When NaCl is calculated with DFT-PBE, the calculated band gap is 5.00 eV. Measurements on it find a band gap of 8.5 eV (NaCl type).
When SnPtS₄ (space group P3̄m1) (-1% equibiaxial strain in (0001)) is calculated with r2SCAN+rVV10, the calculated band gap is 1.19 eV.
When CuZnO₂ (space group P3m1) is calculated with r2SCAN+D3(BJ), the calculated band gap is 0.00 eV.
When Al₃InN₄ (space group P4̄3m) (at 1.5 GPa) is calculated with DFT-PBE, the calculated band gap is 2.43 eV.
When Hf₂ZrTiO₈ (space group Cmmm) (+1.2% equibiaxial strain in (010)) is calculated with HSEsol, the calculated band gap is 4.15 eV.
When Ca₂TiTaO₆ (space group P4/mmm) (at 12 GPa) is calculated with LAK, the calculated band gap is 0.00 eV.
When Hf₃SnO₈ (space group P4̄m2) is calculated with DFT-PBE, the calculated band gap is 2.50 eV.
We ran DFT (LDA) on SrNb₂C₂ (space group P2/m) and found that its calculated band gap is 0.00 eV.
When Al₂AsSb (space group P3m1) (-2% equibiaxial strain in (0001)) is calculated with B3PW91, the calculated band gap is 1.49 eV.
We ran DFT-HSE06 on a sheet of TiSn2S6 and found that its calculated band gap is 1.42 eV.
When YInN₂ (space group P4/mmm) (-1% axial strain in the [110] direction) is calculated with DFT-PBEsol, the calculated band gap is 0.00 eV.
When CaZnSeTe (space group R3m) (at 3 GPa) is calculated with DFT-PBE, the calculated band gap is 0.84 eV.